Calculated properties

Sc2HfAu3 in P21/m was studied in Meep, on r2SCAN, where its dense L/S contrast of the mask equals 97.2 % and its mask ΔBF between two pitches equals 5.7 nm.